First-principles data

According to DFT-r2SCAN, Al₁₀Si₂O₁₉ (space group Pm, No. 6) has a r2SCAN-BTE κ_l ∥ a at 300 K of 8.08 W/m-K, a κ_L along b at 300 K (r2SCAN, phonon BTE) of 35.48 W/m-K, a c-axis κ_lat at 300 K from first-principles Boltzmann transport (r²SCAN) of 7.06 W/m-K, a Λ_50 at 300 K (phonon BTE, r2SCAN) of 29.4 nm, a lattice contribution to the thermal conductivity at 300 K (directional average, single isotope per element, r2SCAN + BTE) of 16.91 W/m-K and a τ_4ph⁻¹/τ_tot⁻¹ for heat-carrying modes (r2SCAN-BTE, T = 300 K) of 7.4 %.